Crystal  Space group  Method  Result
4H-SrMnO3  P63/mmc  DFT-r2SCAN  density 5.46 g/cm³; energy above competing phases -34 meV/atom; cohesive energy 5.34 eV/atom
VW2O6  P42/mnm  DFT-r2SCAN  density 8.81 g/cm³; energy above competing phases 20 meV/atom; cohesive energy 6.49 eV/atom; states at Fermi level 0.08 per eV per atom